With r²SCAN, we obtain for potassium aluminate (KAlO2) [C2] a static k value of 6.6. Calculations on antifluorite Li2Te [Fm-3m] with r²SCAN yield a static k value of 8.1. With PBEsol, we obtain for Na2AlH5 [P4/mmm] a static k value of 10.3. With r²SCAN, we obtain for Ba3GeS4O [R3m] a static k value of 11.7. With PBEsol, we obtain for SnMg3Se4 [I-42m] a static k value of 10.5. Calculations on Li3H2F [P-3m1] with PBEsol yield a static k value of 11.3. Calculations on Al2GaYN4 [Pmm2] (fixed ScGaAl2N4 cell) with r²SCAN yield a static k value of 9.8. With PBEsol, we obtain for Mg3CdS2Te2 [Pm] (+1.5% equibiaxial strain in (001), other strain components zero) (remark: doubtful) a static k value of 8.9. Calculations on Sr2OBrI [C2/m] with r²SCAN yield a static k value of 6.5. Calculations on Be2Cd2ZnTe5 [R3m] with PBEsol (remark: doubtful) yield a static k value of 10.8. With PBEsol, we obtain for KNa2PO3S [Cm] (-0.5% biaxial strain in the (001) plane) a static k value of 7.2. Calculations on ilmenite-type calcium stannate (-1% biaxial strain parallel to (0001)) with r²SCAN yield a static k value of 9.9. In the lab, unstrained CaSnO3 (perovskite, Pnma) shows a static permittivity of 14 (ceramic, 293 K, at 1 MHz). With PBEsol, we obtain for BaZnCdO3 [Imm2] (remark: doubtful) a static k value of 43.6. Calculations on yttrium disulfide (YS2) [C2/m] with PBEsol yield a static k value of 12.0. With r²SCAN, we obtain for Hg2SiS4 [I-4] a static k value of 15.7. With r²SCAN, we obtain for Al2Na2S3Se [C2] a static k value of 7.3. With PBEsol, we obtain for CsIrSe2 [R-3m] (remark: doubtful) a static k value of 13.9. With PBEsol, we obtain for ZnCdBe2S4 [P3m1] a static k value of 8.6. Calculations on BNbO4 [F-43m] with AM05 yield a static k value of 5.4. Calculations on zinc-blende AlAs [F-43m] (-1% biaxial strain in the (111) plane) with PBEsol+D4 yield a static k value of 11.3. Experimentally, unstrained AlAs (zincblende, F-43m) has a static permittivity of 10.1 (300 K). Calculations on BiRbSTe [R3m] with PBEsol yield a static k value of 31.4. With PBEsol, we obtain for Ag2NaCsTe2 [P-3m1] (remark: doubtful) a static k value of 15.4. With PBEsol, we obtain for copper(I) tetrabromoaluminate (CuAlBr4) [I-4] a static k value of 5.0. With r²SCAN, we obtain for CdRuSrH6 [Cm] a static k value of 14.2.